Simulation summary

Formula, Symmetry, Case, Functional, Result
WCrN2, "R3, no. 146", -, r2SCAN meta-GGA, E_f -0.36 eV/atom
gamma-P3N5, "Imm2, no. 44", -, PBE0@PBE, calculated minimum direct energy gap 5.587 eV
Li2ZrWO6, "R3, no. 146", "N dopant on an O site (N_O) (site 1 of 2), 8.33% N doping", vdW-DF-C09, total magnetic moment per cell 1 μB; maximum site-projected spin moment 0.676 μB
InAlO3, "R3m, no. 160", "(11-20) facet, film 9.7 angstroms in thickness", HSE06@PBE, calculated band-gap energy 2.96 eV